First-principles data

crystal  space group  system  theory  remark  result
Tl-doped Σ9 (221)[1-10] symmetric tilt grain boundary of fcc Au  -  0.77 nm² per solute atom  GGA-PBEsol  only its sign in r2SCAN was checked against measurements  Rice-Wang strengthening energy per solute atom (positive = strengthening, negative = embrittling), solute left at its as-cleaved site -0.65 eV
an extra Cu atom in hydrogenated amorphous silicon carbide (SiC:H) with 42% H  -  mean over cells' lowest sites  DD-PBE0 on r²SCAN geometries  not checked against measurements; the glass is a bond-switching model  (0/+1) donor level above the valence band 1.90 eV; (−1/0) acceptor level above the valence band 2.14 eV
a-InGaZnO (In:Ga:Zn = 3:1:1)  -  In atom (bonded to 6 O; 3.97 Å from the defect) at an O vacancy holding one H (charge -1; as H on metal; the missing O was bonded to 3 In; nearest metals In at 1.8 Å, In at 2.0 Å, In at 2.5 Å, Zn at 2.6 Å and In at 3.6 Å)  HSE06 on r²SCAN geometries  such values missed their lab check, which had only other elements; a learned potential made the glass; metals trap two of the electrons, and in HSE06 such forms are almost never as stable as charge +1  C_Q(¹¹⁵In) -185 MHz
rutile GeO2  P42/mnm  interstitial F  HSE06  the guest may have taken a host atom's site; this charge state isn't settled  nearest-neighbour F–Ge distance, charge state +2 2.01 Å
elementary step CH<sub>3</sub>C(C)CH<sub>3</sub>* + O* → CH<sub>3</sub>C(C)CH<sub>2</sub>* + OH* on Mo(110)  -  -  harmonic transition-state theory on r²SCAN+rVV10//rev-vdW-DF2  the same calculation in rev-vdW-DF2 missed its lab check on barriers  lg(k<sub>f</sub>/s⁻¹) at 200 °C, site-normalised, unit coverages 0.5; lg(k<sub>f</sub>/s⁻¹) at 300 °C, site-normalised, unit coverages 2.7; lg(k<sub>f</sub>/s⁻¹) at 400 °C, site-normalised, unit coverages 4.2; log10(k<sub>rev</sub>/s⁻¹) at 300 °C, per site at unit coverages 6.7
[Mg(NH<sub>3</sub>)(OH)(H<sub>2</sub>O)<sub>4</sub>]⁺ in aqueous solution  -  octahedral structure, 2S + 1 = 1  B3LYP-D4/C-PCM with no outer waters  -  d(O–H) of the most positively charged hydrogen 0.970 Å; zero-point energy (ZPE) 381.6 kJ mol⁻¹; Mg coordination number 6
gaseous Ru(PhEt)(chd)  -  name: (1,3-cyclohexadiene)(ethylbenzene)ruthenium  ωB97X-D3(BJ)  -  length of the shortest bond between central Ru and ligand C 2.114 Å; max. central atom-ligand distance d(Ru-C) 2.233 Å; PhEt-Ru-chd angle 176 degrees
H-elimination step SiHN(C(CH<sub>3</sub>)(NCH<sub>3</sub>))(CH<sub>3</sub>)(ad) → SiN(C(CH<sub>3</sub>)(NCH<sub>3</sub>))(CH<sub>3</sub>)(ad) + H(ad) on the Ru/Si termination of CsCl-structure RuSi(110)  -  -  RPBE//rev-vdW-DF2  not checked against measurements  reaction energy relative to isolated adsorbed species, without coadsorbate interactions 0.35 eV
a-Si<sub>3</sub>N<sub>4</sub> with 4.3 NH<sub>2</sub>/nm² and 4.3 NH/nm²  -  reaction [C5H9O2]* + Ru(tmm)(CO)3 → [C5H9O2]Ru(tmm)(CO)2* + CO (Ru(tmm)(CO)3 = tricarbonyl(trimethylenemethane)ruthenium) at a full inhibitor layer of pivalic acid (bound by tBuCOOH + NH2* → C5H9O2* + NH3; 3.4 per nm²), less one molecule per cell,, 1.16 nm² slab cell, gas phase at 10 Pa  transition-state theory on ωB97M-V//r²SCAN+rVV10  not checked against measurements; its edge-sharing tetrahedra may be unusually reactive; one patch of a glass that a learned potential made; the slab has a lower form; with estimated vibrations  Arrhenius activation energy of the reaction from the adsorbed state at 250 °C 1.70 eV; base-10 logarithm of the unimolecular rate constant from the adsorbed state in s⁻¹ at 250 °C -2.9; log k<sub>b</sub> (base 10, backward reaction, s⁻¹) at 250 °C 9.6; decadic logarithm of the reaction probability per incident molecule at 250 °C -13.6
Σ7 (321)[-111] symmetric tilt grain boundary in fcc Al  -  0 K tensile test normal to the GB at fixed cross section, bicrystal model with 52 sites, 4.9 Å smallest width and 14 Å GB spacing, plane waves up to 450 eV, elongation relative to the clean bicrystal, tension positive  r²SCAN  -  tensile stress at 0% strain 0.2 GPa; tensile stress at 3% strain 3.8 GPa; tensile stress at 6% strain 5.7 GPa; tensile stress at 9% strain 7.1 GPa; tensile stress at 12% strain 8.4 GPa; tensile stress at 15% strain 9.4 GPa
α-quartz SiO2  P3221  P on Si's site next to a vacancy of O, net spin 0 μB at charge +1 and 1 μB at charge 0, in a metastable form at charge 0  DD-r²SCAN  -  (0/+1) donor level above the valence band 7.30 eV; (0/+1) donor level below the conduction band 3.28 eV
BPSG with an atomic ratio B:P:Si = 3:2:14 (modeled as Si<sub>28</sub>B<sub>6</sub>P<sub>4</sub>O<sub>75</sub>)  -  reaction Si-O + NH3 → Si-NH2 + H-O of one molecule with one Si-O bond, at one 1.65 Å bond selected for low product energy, attacked Si coordinated by 4 O, leaving O by 1 P and 1 Si, Si–O–P angle 137°  transition-state theory on r²SCAN+rVV10  not checked against measurements; the glass is a bond-switching model; rough, as the saddle's unstable mode wasn't resolved; no tunnelling or back reaction  log10 of the pre-exponential factor in s⁻¹ at 900 °C, including the zero-point contribution 12.9
electron-induced cleavage of a free GaCl(OH<sub>2</sub>) molecule into neutral GaCl, the H<sub>2</sub>O⁺ fragment ion and 2 outgoing electrons  -  -  PBE0-D3(BJ)//ωB97X-D3(BJ)  not checked against measurements  thermodynamic threshold (T = 0 K) 12.71 eV
the gas-phase dissociative electron attachment e⁻ + Ni(EtCp)H → Ni(EtCp)⁻ + H  -  -  ωB97M-V//ωB97X-D3(BJ)  not checked against measurements; a ground state's spin is unsure  thermodynamic threshold (T = 0 K) 2.24 eV
bare Cu(111)  -  O atom (in ClMoO2; bonded to Mo, and to Cu of the surface; one of 2 alike) of the adsorbed product of the step MoO2Cl2 → MoO2Cl* + Cl*, coverage 1.14 per nm²  RPBE ΔSCF on r²SCAN+rVV10 geometries  its lab check passed, but had no case like this; the product may have lower forms  binding energy E<sub>b</sub> of the oxygen 1s level with respect to the Fermi energy after calibration to one experimental line 530.08 eV
clean RuAl(110) surface  -  N atom (bonded to 2 C and Si, and to Ru of the surface) of intact adsorbed SiMe3(NMe2), θ = 1.00 nm⁻²  r²SCAN ΔSCF on r²SCAN+rVV10 geometries  not checked against measurements  N 1s binding energy plus the adsorbate-free surface's work function, minus the 1s binding energy of N bonded to 2 C and one Si in gas-phase Me3SiNMe2 0.32 eV; initial-state shift ΔE<sub>init</sub>(N 1s) relative to N bonded to 2 C and Si in a free SiMe3(NMe2) molecule, corrected by adding the work function of the slab without adsorbate 2.69 eV; N 1s final-state shift relative to N bonded to 2 C and Si in gas-phase DMATMS (vacuum-referenced by adding the adsorbate-free surface's work function) -2.37 eV